First-principles data

1. MgMoN2 (P63/mmc): PBEsol lowest optical phonon at the zone centre (negative if imaginary) 121.6 cm⁻¹
2. PdRb2As2 (Cmcm, #63): HSE06 (remark: doubtful: the k-points may have missed a band edge, or a crossing of bands) computed band gap 1.7 eV
3. Y3MgN (Pm-3m, #221), (001) biaxial strain, ε = +1.5%: r2SCAN (remark: without LO-TO splitting) highest zone-center phonon 349 cm-1
4. Nb3Mn2Pd (P4/mmm): r2SCAN density of states within about 0.4 eV of the Fermi level 0.600 states/eV per atom
5. B2Cl3I3 (Pm, #6), at 4.5 GPa: HSE06+D3 volume 26 Å³/atom
6. BeMg4S5 (I-4m2): PBEsol elastic constant C13 54.78 GPa, elastic constant C33 92.27 GPa, elastic constant C44 27.78 GPa, Poisson's ratio (Hill average) 0.346, longitudinal speed of sound in a polycrystal 6.582 km/s, transverse speed of sound in a polycrystal 3.194 km/s
7. In4HgSeTe2 (P2/m): PET-MAD-S 1.6 (machine-learned potential) formation energy -0.3 eV/atom
8. AgBC4N4 (P-43m, #215): r2SCAN (remark: without LO-TO splitting) highest zone-center phonon 2321 cm-1
9. B27 TiSi, sheared by +3.38% between the [100] and [010] axes: PBEsol+DMFT largest lasting moment of a d shell in the paramagnet 0.064 μB, largest instantaneous moment of a d shell 1.639 μB, mass enhancement of the quasiparticles 1.139
10. B20 RuGe, uniaxial [001] strain of -3%: PET-OMat-S (machine-learned potential) lowest optical phonon at the zone centre (negative if imaginary) 97.83 cm⁻¹
11. La2PtGe3 (Pmm2): AM05 density of states within about 0.4 eV of the Fermi level 0.476 states/eV per atom
12. MgY2Ag (P4/mmm): HSE06 density of states within about 0.2 eV of the Fermi level 0.655 states/eV per atom, mean Fermi velocity 4.367 10⁵ m/s